First-principles data

Formula, Space group, Case, Functional, Result
trigonal GaBP₂, P3m1, +2% biaxial strain parallel to (0001), PBE, "energy relative to the unstrained cell 9.557 meV/atom; mean in-plane stress, positive in tension 4.555 GPa"
wurtzite ZnO, P63mc, -1% biaxial strain in the (0001) plane, PET-OMAD-S (machine-learned potential), "energy relative to the unstrained cell 1.547 meV/atom; mean in-plane stress, positive in tension -2.087 GPa"
wurtzite boron nitride, -, -1.2% biaxial strain parallel to (10-10), PET-OMat-S (machine-learned potential), "energy relative to the unstrained cell 5.445 meV/atom; mean in-plane stress, positive in tension -12.56 GPa"
magnesite (magnesium carbonate), R-3c, "(10-10)-plane biaxial strain: +1.6%, cell clamped out of plane", PBEsol, "energy relative to the unstrained cell 3.175 meV/atom; mean in-plane stress, positive in tension 3.862 GPa"
tetragonal CsBr₂F, P4/mmm, "(001)-plane biaxial strain: +3%, cell clamped out of plane", PBEsol, "energy relative to the unstrained cell 5.035 meV/atom; mean in-plane stress, positive in tension 0.789 GPa"
rhombohedral antimony, R-3m, "(0001)-plane biaxial strain: +2%, cell clamped out of plane", SevenNet-0 (machine-learned potential), "energy relative to the unstrained cell 6.392 meV/atom; mean in-plane stress, positive in tension 1.491 GPa"
cubic lithium zinc phosphide, F-43m, uniaxially strained by -0.75% along [111], PET-OMAD-S (machine-learned potential), "energy relative to the unstrained cell 0.375 meV/atom; uniaxial stress, positive in tension -1.068 GPa"
trigonal B₂NP, P3m1, -0.75% biaxial strain parallel to (0001), PBEsol, "energy relative to the unstrained cell 1.802 meV/atom; mean in-plane stress, positive in tension -4.254 GPa"
α-Ta2C, P-3m1, "+3% uniaxial strain along [0001], other dimensions held", MACE-MPA-0 (machine-learned potential), "energy relative to the unstrained cell 18.41 meV/atom; uniaxial stress, positive in tension 13.41 GPa"
cubic HfPtSi, F-43m, -0.75% biaxial strain parallel to (111), rSCAN, "energy relative to the unstrained cell 2.142 meV/atom; mean in-plane stress, positive in tension -2.454 GPa"
cuprite (copper(I) oxide), -, +1% biaxial strain parallel to (001), LDA, "energy relative to the unstrained cell 0.324 meV/atom; mean in-plane stress, positive in tension 0.433 GPa"
hexagonal magnesium diboride, -, -0.8% biaxial strain parallel to (11-20), PET-OMat-S (machine-learned potential), "energy relative to the unstrained cell 1.804 meV/atom; mean in-plane stress, positive in tension -3.541 GPa"
zinc(II) selenide, -, +3% biaxial strain parallel to (110), Stillinger-Weber (force field), "energy relative to the unstrained cell 13.70 meV/atom; mean in-plane stress, positive in tension 3.267 GPa"
tetragonal cadmium diarsenide, I4₁22, -0.8% biaxial strain parallel to (001), RPBE, "energy relative to the unstrained cell 0.978 meV/atom; mean in-plane stress, positive in tension -0.398 GPa"
tetragonal B₂NAs, P-4m2, "(001)-plane biaxial strain: +2%, cell clamped out of plane", PBEsol, "energy relative to the unstrained cell 10.95 meV/atom; mean in-plane stress, positive in tension 9.039 GPa"
gallium antimonide, -, -2.4% biaxial strain parallel to (001), PET-OMAD-S (machine-learned potential), "energy relative to the unstrained cell 7.659 meV/atom; mean in-plane stress, positive in tension -1.846 GPa"
trigonal SrGaGeH, P3m1, +1% biaxial strain parallel to (0001), LDA, "energy relative to the unstrained cell 1.865 meV/atom; mean in-plane stress, positive in tension 1.605 GPa"
zinc-blende CdS, F-43m, "+3.6% uniaxial strain along [111], other dimensions held", PBE+D4, "energy relative to the unstrained cell 9.217 meV/atom; uniaxial stress, positive in tension 3.207 GPa"
orthorhombic cesium peroxide, Immm, "(001)-plane biaxial strain: +2.4%, cell clamped out of plane", PBEsol, "energy relative to the unstrained cell 4.301 meV/atom; mean in-plane stress, positive in tension 1.259 GPa"
α-calcium, -, -1% biaxial strain parallel to (111), PET-OMat-S (machine-learned potential), "energy relative to the unstrained cell 1.054 meV/atom; mean in-plane stress, positive in tension -0.414 GPa"
rhombohedral InAlN₂, R3m, "(0001)-plane biaxial strain: +1%, cell clamped out of plane", PET-MAD-S 1.6 (machine-learned potential), "energy relative to the unstrained cell 3.165 meV/atom; mean in-plane stress, positive in tension 3.843 GPa"
niccolite (nickel arsenide), -, uniaxially strained by -0.75% along [0001], CHGNet 0.3.0 (machine-learned potential), "energy relative to the unstrained cell 0.233 meV/atom; uniaxial stress, positive in tension -0.620 GPa"
tetragonal MgZnO₂, P4/mmm, +2.4% biaxial strain parallel to (110), WC, "energy relative to the unstrained cell 8.604 meV/atom; mean in-plane stress, positive in tension 5.656 GPa"
trigonal AlB₂N₂P, P3m1, "(0001)-plane biaxial strain: +1.5%, cell clamped out of plane", LDA, "energy relative to the unstrained cell 6.224 meV/atom; mean in-plane stress, positive in tension 6.912 GPa"